DFT results

| crystal | system | method | remark | work function Φ [eV] |
|---|---|---|---|---|
| RhCo3Pt | (11-20) film, about 8 Å thick, with Ir for the outermost Rh | HISS | doubtful | 4.44 |